Simulation summary

1. CoNiAl2 (#139): EAM (force field) (remark: without LO-TO splitting) highest zone-center phonon frequency 316 cm⁻¹
2. C16H12O2Se9 (#2): rVV10 (remark: without LO-TO splitting) highest zone-center phonon frequency 3119 cm⁻¹
3. La2Nb2O7 (C2/m): MACE-MPA-0 (machine-learned potential) (remark: without LO-TO splitting) highest zone-center phonon frequency 522 cm⁻¹
4. Zr4C3P (R-3m): GGA-PBEsol (remark: without LO-TO splitting) highest zone-center phonon frequency 616 cm⁻¹
5. V5RhSi2 (#115): PET-OMat-S (machine-learned potential) (remark: without LO-TO splitting) highest zone-center phonon frequency 368 cm⁻¹
6. Hf2Zn3Si (#69): PET-OMAD-S (machine-learned potential) (remark: without LO-TO splitting) highest zone-center phonon frequency 355 cm⁻¹
7. C22H19NOSe (#1), at p = 3 GPa: rVV10 (remark: without LO-TO splitting) highest zone-center phonon frequency 3154 cm⁻¹
8. W4Ag (#87): HISS (remark: without LO-TO splitting) highest zone-center phonon frequency 208 cm⁻¹
9. C18H10Te4 (P-1), at 3 GPa: PET-OMat-S+D3(BJ) (machine-learned potential) (remark: without LO-TO splitting) highest zone-center phonon frequency 3207 cm⁻¹
10. LuCr2Ga2 (I4/mmm): MACE-MPA-0 (machine-learned potential) (remark: without LO-TO splitting) highest zone-center phonon frequency 233 cm⁻¹
11. VCrGaC (#164): MACE-MPA-0 (machine-learned potential) (remark: without LO-TO splitting) highest zone-center phonon frequency 570 cm⁻¹
12. Ta2TiNb3C6 (#156): PET-MAD-S 1.6 (machine-learned potential) (remark: without LO-TO splitting) highest zone-center phonon frequency 698 cm⁻¹
13. Ti3Hf3C4 (P3m1): MACE-MPA-0 (machine-learned potential) (remark: without LO-TO splitting) highest zone-center phonon frequency 593 cm⁻¹
14. SrNiSn2Ge (#107): HSE (remark: without LO-TO splitting) highest zone-center phonon frequency 235 cm⁻¹
15. W2MoCo (#166): GGA-PBEsol (remark: without LO-TO splitting) highest zone-center phonon frequency 244 cm⁻¹
16. UCd2O5 (#15), (001) biaxial strain, ε = +1%: r²SCAN (remark: without LO-TO splitting) highest zone-center phonon frequency 714 cm⁻¹
17. C10H6O6 (#15), at p = 4.5 GPa: r²SCAN+D3(BJ) (remark: without LO-TO splitting) highest zone-center phonon frequency 3355 cm⁻¹
18. ZnCdSi2As4 (I-4): MACE-MPA-0 (machine-learned potential) (remark: without LO-TO splitting) highest zone-center phonon frequency 353 cm⁻¹
19. In2Sn5 (#166): PET-OMat-S (machine-learned potential) (remark: without LO-TO splitting) highest zone-center phonon frequency 93 cm⁻¹
20. Zr3Pd2Cu (Cmmm): SevenNet-l3i5 (machine-learned potential) (remark: doubtful: it relaxed to a cell whose proportions differ from the given one's by over 8%; without LO-TO splitting) highest zone-center phonon frequency 177 cm⁻¹
21. ZrW2VC4 (C2/m): MACE-MPA-0 (machine-learned potential) (remark: without LO-TO splitting) highest zone-center phonon frequency 673 cm⁻¹
22. ZnCN2 (P63/mmc): PET-OMat-S (machine-learned potential) (remark: without LO-TO splitting) highest zone-center phonon frequency 2247 cm⁻¹
23. Pt2NiRu3 (#160): PET-OMat-S (machine-learned potential) (remark: without LO-TO splitting) highest zone-center phonon frequency 243 cm⁻¹
24. Cu2SnS2Se (#36): PET-OMAD-S+D3(BJ) (machine-learned potential) (remark: without LO-TO splitting) highest zone-center phonon frequency 352 cm⁻¹